First-principles data

With r2SCAN+rVV10, we obtain for the N2H4 + bare rutile SnO2(110) system (not dissociated, surface concentration 0.78E14 cm-2) a d_min(N_ads-Sn_surf) of 2.36 Å, a closest H···O hydrogen-bonding contact, adsorbate N-H as donor of 1.86 Å, a largest change in N-N bond length on adsorption of 0.039 Å and a largest Δd(N-H) on adsorption of 0.034 Å.